Crystal; Symmetry; Case; Functional; Remark; Result; experimental value
Ca2Pt2In; C2/c; (100) surface, 9.7 Å film; BEEF-vdW; -; electronic density of states near the Fermi level (within about 0.2 eV) 0.515 states/eV per atom; -
MgIn2P2; #194; -; DFT (r2SCAN); -; electronic density of states near the Fermi level (within about 0.2 eV) 0.035 states/eV per atom; -
Ta2WCu; -; (110)-oriented film, ca. 9 Å thick, outermost copper exchanged for rhodium; HISS; -; calculated band gap 0.00 eV; -
Ba2Pd4As2BiSb; #63; -; DFT (r2SCAN); -; ΔH_f -0.81 eV atom⁻¹; -
MnCo2Si; #123; -; DFT (r2SCAN); doubtful: the average over energy may be far from the value at the Fermi level itself, and can even change the other way; spin polarisation in the vicinity of the Fermi level 88.53 %; -
rock-salt ZnO; Fm-3m; -; DD-RSH-CAM; -; "calculated largest eigenvalue gap in the neighborhood of the Fermi level 4.114 eV; calculated energy separation between the highest filled and lowest empty states 4.114 eV"; ZnO (P63mc): band gap = 3.2 eV (300 K)
Cs2RuO2Cl4; I4/mmm; -; hybrid DFT (HSE06); -; volume per atom 30.7 Å^3/atom; -
ordered GaP0.5As0.5; #6; Sn atom occupying a P lattice site (site 1 of 4), site fraction 1/8; hybrid DFT (HSE06); doubtful; "net spin magnetic moment per cell 0.000 μ_B; highest spin moment of any atom 0.000 μ_B"; -
Na2YAgI6; #146; neutral Na self-interstitial, 30 atoms per supercell, pure elements as reference; DFT (r2SCAN); -; formation enthalpy -0.21 eV; -
A15 Ta3Sn; -; Zn atom occupying a Ta lattice site, site fraction 1/24; DFT (PBEsol); -; substitution energy E_sub 0.56 eV; -
Rh2CuSi; #225; Pd atom occupying a Rh lattice site, site fraction 1/16; hybrid DFT (HSE06); -; substitution energy E_sub 0.17 eV; -
SrMgInAl2; #44; Ca atom occupying a Sr lattice site, site fraction 1/9; DFT (r2SCAN); -; electronic density of states near the Fermi level (within about 0.4 eV) 0.265 states/eV per atom; -